- gaseous MoMe(CO)2⁺, triplet, cation of: dicarbonyl(methyl)molybdenum: ωB97X-D3(BJ) zero-point vibrational energy 1.378 eV
- amorphous InGaZnO4, In atom (neighbours O at 2.12, 2.15, 2.17, 2.17 and 2.31 Å; nearest metal Zn at 3.09 Å; 4.99 Å from the defect) at an O vacancy (charge +1; the missing O was bonded to 2 In and 1 Ga; nearest metals Ga at 1.9 Å, In at 2.1 Å, In at 3.0 Å, Ga at 3.7 Å and Ga at 3.7 Å): LAK on r2SCAN geometries (remark: a learned potential made the glass; it may ionize in a larger cell; this form is never the stable one in HSE06) integrated s spin density within the atom's PAW sphere 0.007 electrons, p spin population ρp inside the atom's PAW sphere 0.002 electrons, d-orbital spin population in the atom's PAW sphere 0.001 electrons
- amorphous InGaZnO_x (In/Ga/Zn molar ratio 3/1/1), O atom (of a hydroxyl; neighbours Ga at 1.90 Å (which has 4 O), Zn at 2.00 Å (4 O); H at 0.974 Å; 0.97 Å from the defect) at interstitial H (charge -1; as a hydroxyl; nearest metals Ga at 2.4 Å, Zn at 2.7 Å, Ga at 2.8 Å, Zn at 2.8 Å and Zn at 3.0 Å): LAK on r2SCAN geometries (remark: such values missed their lab check; a learned potential made the glass; it may ionize in a larger cell; metals trap two of the electrons, and in HSE06 such forms are almost never as stable as charge +1; includes a lasting rearrangement of the glass; the sign means little, as η is near 1) oxygen-17 quadrupolar coupling C_Q -6.42 MHz, quadrupole asymmetry parameter η 1
- A15 IrV3 [#223], r2SCAN structure: r²SCAN resistivity–mean free path product, constant-λ approximation 13.8 ×10⁻¹⁶ Ω m²
- V_O with added H near the a-HfO2/a-SiO2 interface, 0.3 Å into the amorphous HfO2 from interface 1: HISS (remark: one site in one model; a metastable level in HSE06; the passivant doesn't stay bonded at the defect; includes a wider rearrangement of the stack; the same calculation in HSE06 missed its lab check) ε(+3/+2) − E_VBM, a-HfO2 5.94 eV, ε(+2/+1) − E_VBM, a-HfO2 0.04 eV
- surface reaction HCO_ads → CH_ads + O_ads on single-crystal W(110): RPBE//rev-vdW-DF2 (remark: not checked against measurements) energy of reaction with all species adsorbed separately -1.97 eV
- bare Ru(0001) surface, Hf(NO3)4 adsorbed on a full inhibitor layer of (dimethylamino)trimethylsilane (bound by SiMe3(NMe2) → SiC5H14N* + ½ H2; 1.9 per nm²), 1.57 nm² cell: r2SCAN+rVV10 (remark: it binds more strongly between the inhibitors; the adsorbed precursor is ionized, so this holds only at about one per cell) closest approach of the molecule's O to any inhibitor H atom 2.35 Å, vertical distance of the precursor's Hf above the undisturbed layer's highest heavy atom 2.1 Å, net Bader charge of the adsorbed molecule -0.55 e
- gaseous Zn(NCO)2, name: bis(isocyanato)zinc: ωB97M-V//ωB97X-D3(BJ) Zn 4s character of the excess-electron orbital in the relaxed anion 60 %, N 2p character of the excess-electron orbital in the relaxed anion 8 %, N 2s character of the excess-electron orbital in the relaxed anion 7 %, contribution from outside the free atoms' occupied shells to the extra electron's orbital in the optimised anion 20 %, root-mean-square (RMS) radius of the orbital occupied by the extra electron in the geometry-optimized anion 2.0 Å